DFT results

## rhombohedral intermetallic MgLaPt4Al2 (R-3m, No. 166), (11-20) surface, 4.3 Å film
r2SCAN results
electron work function: 4.13 eV

## scandium gallium nitride (Sc3Ga2N5), (001)-oriented slab, about 8 Å thick ({110} on the underlying cubic axes), with As for the outermost N
HISS+SOC results
remark: doubtful: this k-mesh is coarse for a metal
electron work function: 4.49 eV

## rhombohedral La2SbSe (R-3m, No. 166), (11-20) surface, 4.4 Å film
TM results
electron work function: 2.86 eV

## cubic intermetallic LaYCu2 (Fm-3m, No. 225), (110) surface, 9.9 Å film
r2SCAN results
electron work function: 2.91 eV

## rhombohedral intermetallic Mg5Y (R32, No. 155), (10-10) surface, 6.4 Å film
PBEsol results
electron work function: 3.62 eV

## orthorhombic RhAs (rhodium monoarsenide) (Pnma, No. 62), (100) surface, 11.2 Å film
WC results
electron work function: 4.95 eV

## tetragonal hafnium silicide (Hf3Si2) (P4/mbm, No. 127), (100) surface, 17.4 Å film
r2SCAN+SOC results
electron work function: 3.86 eV

## LaNiO3 (C2/c), (010) surface, 5.4 Å film
r2SCAN results
electron work function: 5.73 eV

## orthorhombic intermetallic Au8Ag3In2 (Cmmm, No. 65), (110) surface, 7.0 Å film
PBEsol results
electron work function: 4.50 eV

## orthorhombic Pd5NiGeSi2 (Amm2, No. 38), (010) surface, 16.9 Å film
HSE06 results
electron work function: 4.63 eV

## trigonal Nb2CuCS2 (P3m1, No. 156), (11-20) surface, 5.0 Å film
PBEsol results
electron work function: 4.76 eV

## tetragonal barium silver germanide (BaAg2Ge2) (I4/mmm, No. 139), (100) surface, 4.6 Å film
PBEsol+D3(BJ) results
electron work function: 3.43 eV

## rhombohedral intermetallic Sc4IrCo2 (R-3m, No. 166), (0001) surface, 14.2 Å film
optPBE-vdW results
electron work function: 3.03 eV

## monoclinic intermetallic Mn3Zn2Ga2 (C2/m, No. 12), (100) surface, 4.5 Å film
HSE06 results
remark: doubtful
electron work function: 4.14 eV

## trigonal intermetallic CaScCu2Ga2 (P-3m1, No. 164), (11-20) surface, 8.6 Å film
HSE06 results
electron work function: 3.98 eV

## tetragonal intermetallic Sc2HfRu3 (P4/mmm, No. 123), (101) surface, 9.1 Å film
rev-vdW-DF2 results
electron work function: 3.85 eV